First-principles data

- amorphous indium gallium zinc oxide (In:Ga:Zn = 2:2:1 in atomic ratio) with interstitial hydrogen, 168-atom model no. 5: r²SCAN + transition-state theory (remark: a learned potential made the glass; the activation energy is too high, to judge by measurements) log10 of the diffusivity's Arrhenius prefactor in cm²/s (charge +1, 100 to 400 °C) -1.3
- trimethylsilylated α-cristobalite SiO2(101) (2.4 OSiMe3/nm², 2.4 OH/nm²), band of the symmetric Si-C stretch of CH3 bonded to Si (one mode per cell) at the reacting site after the step O-H* + SiMe3(NMe2) → O-SiMe3* + HNMe2, 1.6 nm² surface cell: r²SCAN+rVV10 (remark: not checked against measurements; one of several forms of this termination; the product may have lower forms; less sure, as it couples to atoms that were held) infrared intensity (per cell, field normal to the surface) 5.3 km/mol
- (10-10) facet of LaCl3, reaction La* + 3 Cl* + 3 CF3COOH(g) → La vacancy + La(CF3COO)3(g) + 3 HCl(g) at a top La atom (originally bonded to 8 Cl), 1.96 nm² supercell: ωB97M-V//r²SCAN+rVV10 (remark: r2SCAN+rVV10 missed its lab check on which materials etch) overall reaction energy per atom removed 4.82 eV
- Al7N8Sc [Cm], Au interstitial defect, ordered alloy: r²SCAN with HSE06 band edges (remark: a lower state may be missing; a charge may not be stable; a further charge may be stable) lowest stable charge -2 e
- NH3 adsorbate on Rh(111) predosed with 1.3 hfac per square nanometre, 1.57 nm² cell, hfac: hexafluoroacetylacetonate: RPBE//rev-vdW-DF2 (remark: the same calculation in rev-vdW-DF2 missed its lab check on clean surfaces; the clean surface's cell may differ in width) change in adsorption energy from the clean surface (positive if weaker) -0.40 eV
- an O vacancy near the interface of HfSiO4 on Si(001), 2.7 Å into the amorphous HfSiO4 from interface 1, the upper (001) face of Si against HfSiO4, total charge +1, reaction: H in the O vacancy → the vacancy + H on a nearby anion: r2SCAN meta-GGA (remark: one path at one site in one model; the products have a lower arrangement; not checked against measurements) reverse barrier 0.19 eV, reaction energy (final less initial state) 1.73 eV
- amorphous In-Ga-Zn oxide (In:Ga:Zn = 2:1:2), O atom (of a hydroxyl; neighbours Zn at 1.96 Å (which has 4 O), Zn at 2.01 Å (4 O), In at 2.28 Å (6 O); H at 0.981 Å; 0.98 Å from the defect) at interstitial H (charge +1; as a hydroxyl; nearest metals Zn at 2.5 Å, Zn at 2.5 Å, Ga at 2.5 Å, In at 2.7 Å and In at 3.2 Å): HSE06 on r²SCAN geometries (remark: such values missed their lab check; a learned potential made the glass) quadrupole coupling C_Q of ¹⁷O -5.66 MHz, field-gradient asymmetry η 0.23
- CO2 adsorbed on the clean β-Si3N4(0001) surface, undissociated, 0.67 molecules/nm²: r²SCAN+rVV10 (remark: not checked against measurements; the surface is metastable, as it has a lower form) adsorption energy (negative if bound) -3.67 eV